At the r2SCAN+rVV10 level, C10H16N2O8Pd (P1) (at 0.5 GPa) (remark: doubtful: the cell isn't fully relaxed) shows a calculated band-gap energy of 3.01 eV.

According to PBEsol, Ti₈Co₃Ag intermetallic (P4/mmm) has a net magnetization of 0.06 μB per atom.